## RhCu2Al3 (P4/mmm), (1 0 1) facet, 11.4 Å film
TM results
remark: doubtful: it includes the strain energy of another functional's geometry
surface energy γ: 2.01 J/m2

## TiAlN (I-4m2), neutral V_Ti defect, 30-atom cell
MS0 results
remark: doubtful: the average over energy may be far from the value at the Fermi level itself, and can even change the other way
electronic DOS in a window of about ±0.4 eV centered on the Fermi energy: 0.454 states/eV per atom